Calculated properties

| Crystal | System | Functional | Remark | Result |
|---|---|---|---|---|
| antipolar orthorhombic (Pbca) HfO2 with Al on 12.5% of the cation sites and compensating vacancies on 3.12% of the O sites, with the dopants filling adjacent cation planes in turn, normal to the polar phase's b axis | σ = 0, Hf28Al4O62 supercell | DFT-LDA | not checked against measurements | smallest of the three pseudocubic lattice parameters 4.898 Å; intermediate-length cell edge in the pseudocubic setting 4.968 Å; max(apc, bpc, cpc) 5.140 Å |
| aqueous conversion of [TiOF(H2O)4]⁺ (distorted octahedral, singlet) to [TiF(OH)2(H2O)3]⁺ (octahedral, singlet) | equation balanced using liquid H2O | LC-ωPBE-D3(BJ)/SMD//B3LYP-D4 with no outer waters | not checked against measurements | standard Gibbs energy change (ΔG°, 25 °C) -0.6 kJ mol⁻¹ |
| a regular Si-Si bond near the interface of SiO2 on Si0.5Ge0.5(001) strained to Si | 1.4 Å into the Si0.5Ge0.5 from interface 1, at a site bonded to 1 Ge + 1 O + 2 Si, Fermi level at the VBM of Si0.5Ge0.5 | HSE06 hybrid DFT | one site in one model; not checked against measurements | formation energy of the +2 charge state from the as-built neutral site 2.16 eV; formation energy of the 0 charge state from the as-built neutral site -0.01 eV; formation energy of the -1 charge state from the as-built neutral site 0.86 eV |
| clean TiN(100) surface | surface N atom (bonded to 5 Ti, and to Mo of the adsorbate; 0.1 Å below the adsorbate-free surface's top heavy atom) beside intact adsorbed MoO2Cl2, surface coverage 0.86 nm⁻² | r2SCAN on r2SCAN+rVV10 geometries | - | ground-state Bader charge of N -1.72 e; final-state partial charge on N from Bader analysis, including the charge of the core hole -1.47 e |
| amorphous In-Ga-Zn oxide (In:Ga:Zn = 5:1:3) | Zn atom (bonded to 4 O; 3.83 Å from the defect) at an O vacancy (charge +2; the missing O was bonded to 2 In and 2 Zn; nearest metals Zn at 2.3 Å, In at 2.6 Å, Zn at 2.8 Å, In at 2.8 Å and Ga at 3.1 Å) | r2SCAN meta-GGA | not checked against measurements; a learned potential made the glass; includes a lasting rearrangement of the glass; without the cell's charged background, about 0.2 eV higher per unit of positive charge; with the core hole its sign may differ | initial-state Zn 1s core-level binding energy shift relative to the Zn average in the defect-free film 0.12 eV; initial-state chemical shift of the Zn 1s XPS binding energy from the same atom's defect-free value 0.13 eV |
| HCOOH adsorbed on Si(110), with one H on each top Si atom | coverage 0.80 per nm², intact | ωB97M-V//r2SCAN+rVV10 | not checked against measurements; at best metastable, as a reacted form is lower in r2SCAN+rVV10 | E_slab+ads − E_slab − E_ads,free -0.22 eV |
| loss of one F atom from adsorbed W(C2H5)F2 to the W(110) surface, leaving W(C2H5)F* and F* | - | rev-vdW-DF2 | this method missed its lab check | forward activation barrier from the adsorbed reactant 0.34 eV |
| CO on amorphous SiO2 bearing 2.1 nm⁻² –OSi(CH3)3 and 2.1 nm⁻² OH | molecular adsorption, coverage 0.69 nm⁻² | r2SCAN+rVV10 | one small patch, and a learned potential made the glass; the surface is metastable, as it has a lower form; at best metastable, as a reacted form is lower in r2SCAN+rVV10 | d_min(C_ads···O_surf), nonbonded 2.91 Å; largest Δd(C-O) on adsorption 0.002 Å |
| unsupported (001) nanosheet comprising 6 cationic layers of orthorhombic Pca21-Hf0.5Zr0.5O2 | polar c axis, alternating Hf/Zr planes, (1×2) surface cell, 1 O²⁻ added to the positive face and as many removed from the negative face per 53 Å² | PBEsol on r2SCAN+rVV10 geometries | not checked against measurements; it may have no barrier to the lower form; rough, as the bare film leaves this phase; only metastable | ΔE per added surface charge pair vs. the bare slab (ΔE < 0 is favorable) 1.832 eV |
| gaseous MoCpMe2⁺ | cation of: (cyclopentadienyl)dimethylmolybdenum | ωB97M-V//ωB97X-D3(BJ) | a ground state's spin is unsure | multiplicity of the most stable spin state 3 |
| gas-phase dissociative ionization e⁻ + AsMe2(SMe) → AsMe2⁺ + SMe + 2 e⁻ | - | ωB97M-V//ωB97X-D3(BJ) | not checked against measurements | Eth (thermochemical, 0 K) 10.35 eV |
| gaseous AlCl2(NH2)⁺ | doublet, cation of: amidodichloroaluminium | ωB97X-D3(BJ) | - | zero-point energy 0.756 eV; harmonic wavenumber of the lowest-frequency vibration 76 cm-1; max. harmonic vib. freq. 3527 cm-1 |